DFT results

r2SCAN+rVV10 run on KTl2VO4 (P-1) finished: shear modulus G = 7 GPa, modulus of elasticity in tension = 20 GPa